Calculated properties

| crystal | symmetry | system | method | remark | result |
|---|---|---|---|---|---|
| tetragonal K3Rb2AuO2Te | P-4m2, #115 | - | r2SCAN | - | atomic volume 31.5 Å3/atom |
| tetragonal ZrMn2V intermetallic | P4/mmm, #123 | - | PBEsol | - | calculated electronic band gap 0.00 eV |
| tetragonal Fe7Co5PdNi intermetallic | P4mm, #99 | Ru-for-Co substitution (site 3 of 5), 20% Ru | PBEsol | - | cell parameter a 2.678 Å; cell length c 22.35 Å; average distance from the dopant site to its 8 nearest neighbors 2.562 Å; relative change in mean atomic volume 1.178 % |
| hexagonal SrLaIn intermetallic | P63/mmc, #194 | - | r2SCAN+SOC | - | calculated electronic band gap 0.00 eV |
| tetragonal AuCu2GaS4 (gold copper gallium sulfide) | I-42m, #121 | Cl-for-S substitution, 1 in 16 | r2SCAN | - | cell parameter a 5.442 Å; cell length c 10.46 Å; average distance from the dopant site to its 4 nearest neighbors 2.643 Å; relative change in mean atomic volume 1.315 % |
| rhombohedral Pb4S2SeTe | R-3m, #166 | (10-10) face, 5.0 Å film | r2SCAN+rVV10 | - | conduction band minimum below the vacuum level 3.84 eV |
| monoclinic Cs3K2AgBi2 intermetallic | C2/m, #12 | - | HSE06 | - | calculated electronic band gap 0.99 eV |
| tetragonal ScRuPtSn intermetallic | I-4m2, #119 | (100) face, 4.3 Å film | vdW-DF3-opt1 | doubtful: it includes the strain energy of another functional's geometry | surface energy per unit area 1.62 J m⁻² |